Calculated properties

HSEsol gives 15R-ZnS (space group R3m) (+1.5% biaxial strain in the (0001) plane) (remark: doubtful: a label or description may not fit the structure that was computed) a theoretical E_gap of 3.18 eV. Experimentally, unstrained ZnS (phase not stated) has a band gap of 3.68 eV (300 K, direct).

DFT-HSE06 gives Mg2Zn2S3Te (space group R3m, rhombohedral) (+0.75% isotropic strain within the (0001) plane) a theoretical E_gap of 1.28 eV.